Computed values

a mean-field microkinetic model on r2SCAN+rVV10//rev-vdW-DF2 (worse than guessing on published processes) gives the NiSi film grown by thermal ALD from sequential NiCl2 and SiH3Cl exposures, in that order, on Ni/Si-terminated NiSi(111) (doses: 10 Pa for 2 s then 100 Pa for 10 s, with 5 s purges) (remark: this model missed its lab check; growth from the precursor alone may be false; some by-products' volatility is assumed; self-limited growth; the amount may depend on the film's assumed reach) a net Ni GPC at 400 °C of 12 atoms/nm² and a net Si GPC at 400 °C of 15 atoms/nm². a mean-field microkinetic model on RPBE//rev-vdW-DF2 (worse than guessing on published processes) predicts that thermal ALD of NiSi2 on Si-terminated NiSi2(111) from NiCl2, then SiH3N(CH3)2 (doses: 10 Pa for 2 s then 100 Pa for 10 s, with 5 s purges) (remark: this model missed its lab check; growth from the precursor alone may be false; some by-products' volatility is assumed; saturation is unsure, as dense layers rebuild the surface; no growth of NiSi2; that may be false, as this functional puts deposition too far uphill; not yet steady) has a net Ni GPC at 200 °C of 0.00 atoms/nm², a net Si GPC at 200 °C of 0.00 atoms/nm², a net Ni GPC at 300 °C of 0.0063 atoms/nm² and a net Si GPC at 300 °C of 0.00 atoms/nm². a mean-field microkinetic model on r2SCAN+rVV10//rev-vdW-DF2 (worse than guessing on published processes) gives thermal ALD of Ni2Si on Ni-terminated δ-Ni2Si(100) (axes b < a < c) from NiCp2, then SiH3CH3 (doses: 10 Pa for 2 s then 100 Pa for 10 s, with 5 s purges) (remark: this model missed its lab check; the model has no sink for the precursor's carbon, so any that stays limits growth; saturation is unsure, as dense layers rebuild the surface; no growth of Ni2Si, with solid C favoured; that may be false, as this functional puts deposition too far uphill) a net Ni GPC at 300 °C of 0.00 atoms/nm², a net Si GPC at 300 °C of 0.00 atoms/nm², a net Ni GPC at 400 °C of 0.00 atoms/nm² and a net Si GPC at 400 °C of 0.00 atoms/nm².